DFT results

Within RPBE on r2SCAN geometries, Ge dissolved in titanium carbide (Fm-3m, no. 225) (rich limits set by the pure elements or spontaneous vacancies, ignoring other compounds) (remark: the same calculation in r2SCAN missed its lab check) is found to have an activation energy for C-vacancy-mediated diffusion at equilibrium under Ti-rich conditions, referenced to the most stable site of 2.24 eV and an activation energy for C-vacancy-mediated diffusion at equilibrium under C-rich conditions, referenced to the most stable site of 2.74 eV.